DFT results

## aluminum amidinate Al(iPr-amd)(C2H5) on the CoAl (110) surface terminated by aluminum and cobalt, iPr-amd: N,N'-diisopropylacetamidinate
rev-vdW-DF2 results
longest C-N bond length within the adsorbate: 1.49 Å